| Compound | Space group | Functional | Result |
|---|---|---|---|
| In3O4 | C2/m | r²SCAN | mean atomic volume 17.5 Å^3/atom |
| NiAu2As2 | P2/m, #10 | r2SCAN+rVV10 | mass per unit volume 11.96 g/cm^3; E_hull (compound itself excluded from the hull) 31 meV per atom; cohesive energy 3.88 eV/atom; electronic DOS g(EF) 0.33 per eV per atom |